Simulation summary

Crystal  Symmetry  Case  expt.  Method  Remark  Formation energy per atom [eV/atom]
Fe3Co2Ni  Cmmm  -  -  PBEsol  -  0.01
WC-type VN  P-6m2  -  VN (face centred cubic, Fm-3m): formation enthalpy = -218 kJ/mol, or -1.13 eV/atom  PET-OMAD-S (machine-learned potential)  -  -1.41
LiBi  P4/mmm  -  -  PBE  doubtful: it includes the strain energy of another functional's geometry  -0.37
hexagonal GeSb$_{2}$Te$_{4}$  R-3m  -  formation enthalpy = -79.14 kJ/mol, or -0.1172 eV/atom (layered tetradymite-like, 298 K, silver-saturated, extrapolated from 455-505 K, EMF of galvanic cells)  PBE  -  0.00
ordered Sn$_{0.5}$Ge$_{0.25}$Si$_{0.25}$  R3m  -  -  r2SCAN+D3(BJ)  doubtful: it includes the strain energy of another functional's geometry  0.09
α-GeS  -  -  formation enthalpy = -69 kJ/mol (298 K)  PET-OMat-S (machine-learned potential)  doubtful: it includes the strain energy of another functional's geometry  -0.26
Ge₃SSeTe  P3m1, trigonal  -  -  PBEsol  -  -0.20
ordered In$_{0.5}$AlGa$_{0.5}$O$_{3}$  Cm  -  -  PBEsol  -  -2.41
epsilon-Ag$_{3}$Sn  -  -  formation enthalpy = -16.8 kJ/mol (298 K)  PBEsol  -  -0.05
CaZrSb2  R-3m  -  -  SevenNet-0 (machine-learned potential)  -  -0.85
NbWO$_{4}$  Cmmm  -  -  PBE  -  -2.19
InGa$_{2}$P$_{3}$  Cmc2$_{1}$  -  -  PBE  -  -0.34
SrPbHfTiO$_{6}$  I-4  -  -  PBEsol  doubtful: it includes the strain energy of another functional's geometry  -2.87
La$_{2}$Co$_{3}$  Cmce  -  -  PBEsol  -  -0.07
α-SnO  P4/nmm  freestanding sheet, number of layers: 1  -  LDA  doubtful: it includes the strain energy of another functional's geometry  -1.41
TaMoS$_{4}$  Cm  freestanding sheet, number of layers: 1  -  rev-vdW-DF2  doubtful: it includes the strain energy of another functional's geometry  -1.07